Computed values

Within ωB97M-V/SMD//B3LYP-D4, the second transition state (TS2) of Si–Si bond oxidation by the HO2⁻ anion in water, SiF3–SiH2OH cluster model of Si (3 further explicit waters, etchant at 1 mol/L, multistep oxidation; at this point: Si-O forms, Si-Si breaks, O-O breaks and 3 H transfers) is found to have a Si–Si(leaving group) Wiberg bond index of 0.63, an IAO-derived charge of the silicon center of 1.73 e and an IAO charge on the leaving Si of 0.77 e.